With DFT-r2SCAN, we obtain for AlAg5 (P-62m, #189) a plasma frequency ωp of 7.67 eV, a Fermi velocity vF (rms) of 12.9 ×10⁵ m/s, a ρ·λ of 10.9 ×10⁻¹⁶ Ω m², a minimum plasma energy ħω_p of 7.20 eV, a maximum plasma frequency of 8.53 eV and a figure of merit ρλ along the optimal transport axis of 9.10 ×10⁻¹⁶ Ω m².
Calculations on TiZrCSb (P-3m1, #164) with DFT-r2SCAN yield a plasma frequency ωp of 4.43 eV, a Fermi velocity vF (rms) of 4.34 ×10⁵ m/s, a ρ·λ of 11.7 ×10⁻¹⁶ Ω m², a minimum plasma energy ħω_p of 3.57 eV, a maximum plasma frequency of 4.80 eV and a figure of merit ρλ along the optimal transport axis of 9.72 ×10⁻¹⁶ Ω m².
With DFT-r2SCAN, we obtain for Ti2MoPd (Fm-3m) a plasma frequency ωp of 3.52 eV, a Fermi velocity vF (rms) of 4.10 ×10⁵ m/s and a ρ·λ of 17.1 ×10⁻¹⁶ Ω m².
With DFT-r2SCAN, we obtain for BiSn4Sr3 (I4/mcm, #140) a plasma frequency ωp of 2.08 eV, a Fermi velocity vF (rms) of 3.20 ×10⁵ m/s, a ρ·λ of 40.1 ×10⁻¹⁶ Ω m², a minimum plasma energy ħω_p of 1.94 eV, a maximum plasma frequency of 2.14 eV and a figure of merit ρλ along the optimal transport axis of 39.6 ×10⁻¹⁶ Ω m².